a C dangling bond (backed by three Si) near the interface of SiO2 on the polar faces of 4H-SiC, 0.8 Å into the 4H-SiC from interface 2, the C face, (000-1), of 4H-SiC against SiO2, total charge -1, reaction: C-H + H in a bond of the channel → bare C + H2
functional: HISS
remark: one path at one site in one model; the bonds that change differ from those named; an end point may not be fully relaxed; more than one step, with one saddle converged; the reactants have a lower arrangement; the same calculation in HSE06 missed its lab check
E_a,fwd: 0.71 eV